orthorhombic Na$_2$WO$_2$F$_4$ [Pbcn] by r2SCAN shifted to the HSE06 gap → refractive index at 589 nm (along a) 1.67, refractive index at 589 nm (along b) 1.62, refractive index at 589 nm (along c) 1.57
rhombohedral La$_8$As$_5$S$_3$ [R$\bar{3}$m] by r2SCAN+rVV10 → nearest neighbours (La–As) 3.03 Å, nearest neighbours (La–S) 3.03 Å
MgAl2Te4 [R-3m] by r2SCAN+rVV10 → hole mass (in the ab plane) 1.1 m_e
monoclinic C$_{11}$H$_{11}$NO$_2$ [P2$_1$/m] by r²SCAN → r2SCAN gap without the coupling 3.13 eV
tetragonal CaPtN [P4$_2$/mmc] by r²SCAN → quadrupole coupling size (N) 0.524 MHz, highest NQR line (N) 0.447 MHz
tetragonal HfNiGa$_2$ [I4mm] by r²SCAN → bulk modulus 150 GPa
triclinic KCe$_2$Br$_8$ [P$\bar{1}$] by r2SCAN+U → volume 31.4 Å³ per atom
monoclinic Ba$_2$ScPuS$_6$ [P2$_1$/c] by r2SCAN+rVV10 → field gradient Vzz (Ba) -3.99 ×10²¹ V/m², field gradient's asymmetry (Ba) 0.90, quadrupole coupling size (Ba) 22.8 MHz, highest NQR line (Ba) 12.8 MHz, field gradient Vzz (Sc) 0.35 ×10²¹ V/m², field gradient's asymmetry (Sc) 0.17